Computed values

DFT-r2SCAN run on YNb2B6 in P6/mmm, (10-10) surface, 4.7 Å film finished: electronic DOS in a window of about ±0.2 eV centered on the Fermi energy = 0.500 states/eV per atom
r²SCAN+SOC run on Nb4GeSe8 in C2/m, sheet, 1 layer finished: electronic DOS in a window of about ±0.2 eV centered on the Fermi energy = 0.512 states/eV per atom